Simulation summary

According to DFT-LDA, Y2SiS in P4/mmm (keeping the Y2SiSe lattice) has a lowest optical phonon at the zone centre (negative if imaginary) of 109.5 cm⁻¹.